First-principles data

crystal, space group, case, method, remark, result
rhombohedral LuRhH6, R-3m, -, HSE, -, minimum optical phonon frequency ω_min at the Γ point (imaginary modes negative) 65.53 cm^-1
SiSe2, Cc, -, LDA, -, computed min. direct gap 1.884 eV
Ti2Mo2N3, I4/mmm, -, GGA-PBEsol, without LO-TO splitting, highest-frequency Γ mode without LO–TO splitting 670 cm^-1
tetragonal ScIr2Ga2, I4/mmm, -, MACE-MPA-0 (machine-learned potential), -, minimum optical phonon frequency ω_min at the Γ point (imaginary modes negative) 54.70 cm^-1
rhombohedral CrWCl6, R-3, -, r²SCAN, "not the ground state; doubtful: the run may have ended in a false, metastable or unconverged electronic or spin state", electronic density of states near the Fermi level (within about 0.4 eV) 0.777 states/eV per atom; spin polarization around the Fermi energy -10.31 %; largest local magnetic moment (spin contribution) 3.403 μ_B
tetragonal Hf2SnSb3, P-4m2, +2.25% biaxial (100) strain at constant perpendicular cell length, HISS, -, electronic density of states near the Fermi level (within about 0.2 eV) 0.328 states/eV per atom; strain energy 16.21 meV atom⁻¹; mean in-plane normal stress in the tension-positive convention 4.659 GPa
rhombohedral NaRb2TlI6, R-3, -, SevenNet-0 (machine-learned potential), -, formation energy per atom -1.1 eV atom⁻¹
tetragonal NbAg4, I4/m, -, HSE, -, volume per atom 17 A^3/atom
monoclinic BClBrI, P21/m, -, SCAN+rVV10, -, hole eff. mass (directional harmonic avg.) 2.370 m_0
MnCo2Sn3, Cmmm, "+2% biaxial strain in the (100) plane, other dimensions held", OFR2, -, computed band-gap energy 0.0 eV
monoclinic Cu2ZnI3Cl, Cm, -, GGA-PBEsol, -, static dielectric constant 7
tetragonal TaZnAl, P4/nmm, -, r²SCAN, -, "electronic density of states near the Fermi level (within about 0.2 eV) 0.443 states/eV per atom; directionally averaged bare plasma frequency 5.214 eV; Drude ħω_p (ab-plane component) 5.824 eV; intraband plasma frequency ω_p (E ∥ c) 3.705 eV; product of resistivity and electron mean free path, averaged over directions 12.24 10⁻¹⁶ Ω m²; ρλ figure of merit for basal-plane transport 9.806 10⁻¹⁶ Ω m²"